Computed values

YTlTeS (C2/m); DFT (LDA) (remark: doubtful: it includes the strain energy of another functional's geometry); formation energy: -1.3 eV/atom
NaAcPb2Se4 (I4/mmm); DFT-PBEsol; formation energy: -1.1 eV/atom
MnFe2Ga (Fm-3m); vdW-DF-cx (remark: not the ground state); formation energy: -0.1 eV/atom
SrRuIrGa2 (I-4m2); r2SCAN+SOC; formation energy: -0.4 eV/atom
Pt3SO5 (R3); r2SCAN+D3(BJ); formation energy: -0.5 eV/atom
KCa4Sb3 (P4/mmm); hybrid DFT (HSE06); formation energy: -0.9 eV/atom
CdHg2Zn2Se5 (R3m); DFT (r2SCAN); formation energy: -0.6 eV/atom
TaNi2Ga (P4/mmm); DFT (r2SCAN); formation energy: -0.3 eV/atom
NaLiHgF6 (P312); DFT (r2SCAN); formation energy: -1.9 eV/atom
RbCsSc2S4 (P-6m2); PET-MAD-S 1.6 (machine-learned potential); formation energy: -2.0 eV/atom
Ba2Sb3AsBi2 (P1); DFT (r2SCAN); formation energy: -0.6 eV/atom
RuPdP (F-43m); SOGGA; formation energy: -0.5 eV/atom
RuPt4 (R-3m); r2SCAN+rVV10; formation energy: 0.0 eV/atom
MoSi5C6 (P3m1); hybrid DFT (HSE06); formation energy: -0.1 eV/atom
Y3C (R-3m); hybrid DFT (HSE06) (remark: doubtful: it includes the strain energy of another functional's geometry); formation energy: -0.2 eV/atom
MgLaCu2Zn2 (P-3m1); DFT (r2SCAN); formation energy: -0.2 eV/atom
marcasite-type nickel diselenide (Pnnm); r2SCAN+rVV10; formation energy: -0.3 eV/atom; vs measured: NiSe2 (Pa-3): formation enthalpy -115.5 kJ/mol, or -0.399 eV/atom (298.15 K, direct reaction calorimetry)
PtZn2 (I4/mmm); DFT-PBEsol; formation energy: -0.3 eV/atom
Au2InGaTe4 (I-42m); rSCAN (remark: doubtful: it includes the strain energy of another functional's geometry); formation energy: -0.3 eV/atom
MgZn4S4Te (P1); DFT-PBEsol; formation energy: -0.8 eV/atom
Hf2CSe (P63/mmc); SCAN+rVV10 (remark: doubtful: it includes the strain energy of another functional's geometry); formation energy: -1.3 eV/atom
LaYPtGe (Amm2); PET-MAD-S 1.6 (machine-learned potential); formation energy: -1.1 eV/atom
La3SnN (Imm2); BLYP (remark: doubtful: it relaxed to a cell whose proportions differ from the given one's by over 8%); formation energy: -0.9 eV/atom
Sr2SnTe3 (Immm); DFT-PBEsol; formation energy: -1.2 eV/atom
NaLiS (P4_2/mmc); PET-MAD-S 1.6 (machine-learned potential); formation energy: -1.3 eV/atom
BiSbOS2 (P4/nmm); rVV10; formation energy: -0.8 eV/atom
Sc3Ir2Cu (Cmmm); MACE-MPA-0 (machine-learned potential); formation energy: -0.8 eV/atom
wurtzite-stannite MnCu2SiS4; DFT-PBEsol; formation energy: -0.5 eV/atom
AgAuTe2 (C2/m); DFT (r2SCAN); formation energy: -0.1 eV/atom
Al5NP3As (R3m); hybrid DFT (HSE06) (remark: doubtful: it includes the strain energy of another functional's geometry); formation energy: -0.6 eV/atom
LaNiRuSn2 (I-4m2); BLYP (remark: doubtful: it includes the strain energy of another functional's geometry); formation energy: -0.3 eV/atom
RbPdH3 (P6_3/mmc); MACE-MPA-0 (machine-learned potential); formation energy: -0.3 eV/atom